DFT results

We ran DFT-r2SCAN on Ca<sub>2</sub>ZnP<sub>2</sub> (Cmc2<sub>1</sub>) and found that its DOS effective mass m<sub>d</sub>* of the conduction band is 0.56 m_e, its N<sub>C</sub> (300 K) is 1e+19 per cm³, its energy offset of the second conduction band from the first is 0.93 eV, its hole effective mass m<sub>p</sub>* is 0.54 m_e, its hole DOS effective mass is 0.66 m_e and its VB effective density of states at 300 K is 1.3e+19 per cm³. When Sc3US6 (P21/m) is calculated with DFT-r2SCAN, the DOS effective mass m<sub>d</sub>* of the conduction band is 5.2 m_e, the N<sub>C</sub> (300 K) is 3e+20 per cm³, the energy offset of the next same-spin conduction band is 0.02 eV, the hole effective mass m<sub>p</sub>* is 4.0 m_e, the hole DOS effective mass is 4.3 m_e and the VB effective density of states at 300 K is 2.2e+20 per cm³. We ran DFT-r2SCAN on RbCuHfSe<sub>2</sub>S (Cmcm) and found that its DOS effective mass m<sub>d</sub>* of the conduction band is 1.7 m_e, its N<sub>C</sub> (300 K) is 5.5e+19 per cm³, its energy offset of the second conduction band from the first is 0.00 eV, its hole effective mass m<sub>p</sub>* is 0.59 m_e, its hole DOS effective mass is 1.1 m_e and its VB effective density of states at 300 K is 2.8e+19 per cm³. We ran DFT-r2SCAN on K<sub>4</sub>Mg<sub>3</sub>H<sub>10</sub> (I4/mmm) and found that its DOS effective mass m<sub>d</sub>* of the conduction band is 1.3 m_e, its N<sub>C</sub> (300 K) is 3.9e+19 per cm³, its energy offset of the second conduction band from the first is 0.67 eV, its hole effective mass m<sub>p</sub>* is 1.1 m_e, its hole DOS effective mass is 2.0 m_e and its VB effective density of states at 300 K is 6.8e+19 per cm³.